Formula  Space group  Method  Result
SmFe4Al8  I4/mmm, #139  r2SCAN meta-GGA  elastic tensor component C11 269 GPa; elastic tensor component C12 28.2 GPa; elastic tensor component C13 42.8 GPa; elastic tensor component C33 259 GPa; elastic tensor component C44 69.7 GPa; elastic tensor component C66 76.4 GPa
Tl2VI2Br4  Immm, #71  r2SCAN+U+rVV10  m*_DOS (electrons) 8.7 m0; N_c at 300 K 6.4e+20 cm^-3; energy difference from the first conduction band to the next with the same spin 0.00 eV; effective mass of holes 1.0 m0; m_dh* 1.6 m0; effective density of states at the valence band edge at 300 K 5.2e+19 cm^-3